Computed values

V_O + 2 H near the a-SiO2/a-InGaZnO4 interface (3.1 Å into the a-InGaZnO4 from interface 2) was studied in DFT (r2SCAN) (remark: one site in one model; not checked against measurements), where its binding energy (positive if bound) relative to 2 separate atoms of interstitial H 6.0 Å into the amorphous InGaZnO4 (Fermi level at the CBM of amorphous InGaZnO4) equals -0.47 eV.